{"formula": "TiSi2 (Strukturbericht C54), (113) twin boundary, Cl on Ti site", "case": "substituting for Ti on the boundary plane, one solute atom per 0.72 nm², with a the shortest axis and c the longest", "xc": "DFT-r2SCAN", "remark": "not checked against measurements; the solute relaxes over 1 Å off that site", "segregation energy from a substitutional site in bulk TiSi2 (negative if bound) [eV]": -3.09}
{"formula": "Al substituting for Ti at the coincidence interface of C54 TiSi2(001) with Ta-terminated WC-type TaN(0001)", "case": "1 solute per 1.38 nm², 7:19 surface-cell coincidence, twist 4.2°, TaN strain -1.2% and -1.8%, axes set so that a < b < c", "xc": "DFT-r2SCAN", "remark": "not checked against measurements; an idealized interface, with no sites tried inside the TaN; the host has moments that may be an artifact", "segregation energy from a substitutional site in bulk TiSi2 (negative if bound) (most stable site) [eV]": -1.93}
{"formula": "Cl substituting for Si at the coincidence interface of C54 TiSi2(001) with Ru(0001)", "case": "substituting on the most open Si site, one solute atom per 0.79 nm², matched at 1:3 surface cells, rotated by 29.9°, Ru strained by 2% and 1.4%, with a the shortest axis and c the longest", "xc": "DFT-r2SCAN", "remark": "not checked against measurements; an idealized interface, with no sites tried inside the Ru", "segregation energy from a substitutional site in bulk TiSi2 (negative if bound) [eV]": -0.29}
{"formula": "substitutional Al on the Ti site at the coherent C54 TiSi2(001)/O-terminated α-quartz SiO2(0001) interface", "case": "substituting on the most open Ti site, one solute atom per 0.59 nm², matched at 1:1 surface cells, rotated by 0.1°, SiO2 strained by -2.9% and -3.4%, with a the shortest axis and c the longest", "xc": "DFT-r2SCAN", "remark": "not checked against measurements; an idealized interface, with no sites tried inside the SiO2", "segregation energy from a substitutional site in bulk TiSi2 (negative if bound) [eV]": -1.19}
{"formula": "Al substituting for Ti at the coincidence interface of C54 TiSi2(001) with Si-terminated 3C-SiC(111)", "case": "substituting on the most compressed Ti site, one solute atom per 0.59 nm², matched at 3:7 surface cells, rotated by 10.7°, SiC strained by 1.6% and 1%, with a the shortest axis and c the longest", "xc": "DFT-r2SCAN", "remark": "not checked against measurements; an idealized interface, with no sites tried inside the SiC", "segregation energy from a substitutional site in bulk TiSi2 (negative if bound) [eV]": -0.62}
{"formula": "Ti substituting for Si at the coincidence interface of C54 TiSi2(001) with Ti-terminated TiN(111)", "case": "substituting for Si 1.3 Å from the interface plane, one antisite atom per 1.38 nm², matched at 7:19 surface cells, rotated by 4.2°, TiN strained by -3.1% and -3.6%, with a the shortest axis and c the longest", "xc": "DFT-r2SCAN", "remark": "not checked against measurements; an idealized interface, with no sites tried inside the TiN; a lower, rearranged form isn't counted; may not be fully relaxed; the host has moments that may be an artifact; the interface was relaxed in a higher electronic state; the antisite atom relaxes over 1 Å off that site", "segregation energy from a substitutional site in bulk TiSi2 (negative if bound) [eV]": -0.54}
{"formula": "S substituting for Si at the coincidence interface of C54 TiSi2(001) with two sheets of graphene", "case": "substituting on the most compressed Si site, one solute atom per 0.59 nm², matched at 1:4 surface cells, rotated by 0.1°, graphene strained by -2.8% and -3.4%, with a the shortest axis and c the longest", "xc": "r2SCAN+rVV10", "remark": "not checked against measurements; an idealized interface, with no sites tried inside the graphene", "segregation energy from a substitutional site in bulk TiSi2 (negative if bound) [eV]": 0.37}